DFT results

PBEsol+D3 predicts that C8H14O4 in P1 (remark: doubtful) has a hole effective mass (harmonic mean over directions) of 4.572 m_e.